Compound & System & Theory & Remark & Isotropic ¹⁷O hyperfine coupling a [MHz] & Axial ¹⁷O hyperfine coupling b (A∥ = a + 2b) [MHz] \\
\hline
monoclinic hafnium dioxide & complex formed by an oxygen-site vacancy and hafnium-site tungsten, charge 0, spin 1, on the O site with 4 Hf at a mean 2.20 Å, about C1 symmetry, nucleus: O with 2 Hf at 2.04 to 2.10 Å and 1 W at 2.06 Å, 2.06 Å from the atom with the most spin & r2SCAN on HSE06 geometries & in a test radical the isotropic part was over 25% off the all-electron value & -3.78 & -3.17 \\
sapphire (aluminium oxide) & complex formed by hydrogen in an interstitial position and aluminum-site zirconium, charge +1, spin 1/2, about C1 symmetry, nucleus: O with 4 Al at 1.88 to 2.00 Å and 1 H at 2.12 Å, 2.12 Å from the atom with the most spin & r2SCAN on HSE06 geometries & this charge is never the stable one; in a test radical the isotropic part was over 25% off the all-electron value & -19.6 & -6.43 \\